DFT results

Calculations on ZnDyPO in R$\bar{3}$m, no. 166 (300 K) with r2SCAN yield a cutoff frequency for 50% of the phonon heat transport of 53 cm^-1 and a cutoff frequency for 90% of the phonon heat transport of 121 cm^-1.